First-principles data

SevenNet-l3i5 (machine-learned potential) gives ZnPt₃Sb₂ (space group Cmcm, no. 63) a compression modulus of 106 GPa.
PBEsol gives W2Co3Ni3 (space group R32) a compression modulus of 284 GPa.
PBEsol predicts that Ga₃InN₃As (space group Cm, no. 8) has a compression modulus of 121 GPa.
HSE06 gives Sr₄SbAsBr₂ (space group I4̄m2, no. 119) a compression modulus of 26 GPa.
r2SCAN gives ZrSe (space group Cmcm, no. 63) a compression modulus of 124 GPa.
SevenNet-l3i5 (machine-learned potential) predicts that Ga₂InBAs₄ (space group R3m, no. 160) has a compression modulus of 59 GPa.
PBEsol predicts that irarsite (IrAsS) (space group P2₁3, no. 198) has a compression modulus of 190 GPa.
SevenNet-0 (machine-learned potential) predicts that RuOsNa₂F₁₂ (space group C2, no. 5) has a compression modulus of 13 GPa.
PBEsol predicts that Bi₂In₂Ca (space group P6₃/mmc, no. 194) has a compression modulus of 36 GPa.
HSE06 predicts that MgZn3Ga2P2N8 (space group P1) has a compression modulus of 191 GPa.
PBEsol gives Bi₄CaSrBa₂Li₄ (space group C2/m, no. 12) a compression modulus of 32 GPa.
HSE06 predicts that GaIn₂Al₂Pt (space group P4̄m2, no. 115) has a compression modulus of 80 GPa.